Computed values

bismuth indium sulfide (BiIn3S6) [P21/m, #11] / PET-OMAD-S (machine-learned potential) / bulk elastic modulus 31 GPa
ordered Ga0.5Al0.5Te0.5Se0.5 [P3m1, #156], Te_{Se}^{0} (site 1 of 4), 48-site supercell, all Δμ = 0 relative to the elemental phases / HSE06+D3(BJ) / defect formation enthalpy ΔHf 0.44 eV
In6GaAs5Sb2 [Cm], neutral As-on-In antisite (site 5 of 6), 42-atom cell, from the pure elements / r²SCAN / defect formation enthalpy ΔHf 2.08 eV
LiLa2FeO6 [R-3], Se substituting for Fe, 1 in 4 / PBEsol (remark: not the ground state) / substitution energy 1.14 eV
B5P2AsBi2 [P1, #1] / PBEsol / bulk elastic modulus 125 GPa
zirconium iridium phosphide (ZrIrP) [Pnma, #62], (100) face, film 6.5 angstroms in thickness / optB88-vdW / work function φ 4.28 eV
cobalt aluminum fluoride (CoAlF6) [R-3, #148] / r²SCAN / unit cell dimension a 4.922 Å / unit-cell parameter c 12.89 Å / theoretical density 3.683 g/cc / mean nearest-neighbour (NN) spacing 1.819 Å / minimum interatomic distance 1.805 Å
MgCu2In intermetallic [P63/mmc, #194], Au_{Cu}, sublattice concentration 1/12 / SG4 / DOS near EF (about ±0.4 eV) 0.283 states/eV per atom